DFT results

Q: What does HSE06 with spin-orbit coupling where it matters, at 300 K give for LiCu2Si3P3S3 (P31m, No. 157) (carriers: electrons)?
A: The electron density-of-states effective mass (HSE06) is 2.12 mₑ.

Q: What does HSE06 with spin-orbit coupling where it matters, at 300 K give for rock-salt lead selenide (Fm-3m, No. 225)?
A: The electron density-of-states effective mass (HSE06) is 0.15 mₑ.